Simulation summary

Task: estimate the r²SCAN+SOC result for Mg3AuGa3Ge2 (P-62m).
Answer: volume 18 Å³/atom

Q: What does r²SCAN give for La2CF2 (P-3m1)?
A: The volume is 18 Å³/atom.